Simulation summary

AuBa2N (R-3m)
functional: DFT (PBEsol)
V/N: 27.1 Å³/atom